crystal, space group, theory, remark, result
CdHg3MgSe5, C222, GGA-PBEsol, -, E_form -0.5 eV per atom
Ag3TlTiS4, #215, BEEF-vdW, without LO-TO splitting, maximum zone-center phonon frequency (no LO-TO splitting) 372 1/cm
ScCr5, #12, MACE-MPA-0 (machine-learned potential), -, lowest zone-centre optic mode frequency (negative when imaginary) 108.3 1/cm
Pd5PbAs, #123, r²SCAN, -, volume 17 Å^3/atom